DFT results

DFT-LDA gives C2H6Zn in P21/c, no. 14 an electron effective mass of 1.18 m0.
HSE06+D3 gives bismuth oxyfluoride (BiOF) in R-3m, no. 166 (+3% shear, axes [1-100] and [0001]) an electron effective mass of 0.53 m0.